Calculated properties

Crystal & Symmetry & Case & Method & Remark & Result & experiment \\
\hline
Ge2Si & Imm2 & - & HSE06 & - & theoretical Eg 1.07 eV & - \\
NiSiO3 & R-3 & -1.5% uniaxial strain along [0001] & PBEsol+DMFT & - & largest screened d-shell local moment in the paramagnetic phase 1.881 Bohr magnetons; maximum short-time (τ = 0) d-shell moment 1.912 Bohr magnetons & - \\
trigonal SrMgAu₂Si₂ & P3̄m1, No. 164 & - & SevenNet-0 (machine-learned potential) & without LO-TO splitting & ω_max(Γ) 266 cm⁻¹ & - \\
tetragonal ordered Ru₂NiAl₂.₅Ga₀.₅ & I4/mmm, No. 139 & - & PBEsol & - & formation enthalpy -0.62 eV atom⁻¹ & - \\
rhombohedral In₂Ga₂Al₃Sb₇ & R3m, No. 160 & - & PET-OMat-S (machine-learned potential) & - & B0 42 GPa & - \\
rhombohedral AgIrS₂ & R3̄m, No. 166 & - & r²SCAN0 & - & theoretical smallest direct gap 3.203 eV & - \\
trigonal Al₃NPAs & P3m1, No. 156 & -0.5% biaxial strain in the (11-20) plane & TM & - & mean atomic volume 17.3 Å³/atom & - \\
cubic cadmium telluride & - & +3% uniaxial strain along [001] & r2SCAN & - & density ρ 5.620 g/cm3; mean distance to the closest neighbouring atom 2.846 angstrom; shortest Te–X distance (X in the first shell) 2.846 angstrom; d_max from Te to its first coordination shell 2.846 angstrom; mean strain normal to the load axis -1.187 % & unstrained CdTe (F-43m): density 5.85 g/cm³ (300 K) \\
beta-magnesium pyrophosphate & C2/m, No. 12 & - & LDA & - & theoretical smallest direct gap 5.777 eV & - \\
tetragonal ZrNbGe₂Sb₂ & P4mm, No. 99 & - & PBEsol+DMFT & - & largest screened d-shell local moment in the paramagnetic phase 0.008 Bohr magnetons; maximum short-time (τ = 0) d-shell moment 1.732 Bohr magnetons; effective mass enhancement 1.038 & - \\
triclinic HgGaAlTe₃Se & P1, No. 1 & - & optB86b-vdW & - & directionally averaged hole effective mass (harmonic mean) 0.222 m0 & - \\
rhombohedral Ba₂NiLi & R3m, No. 160 & - & AM05 & - & theoretical Eg 0.00 eV & - \\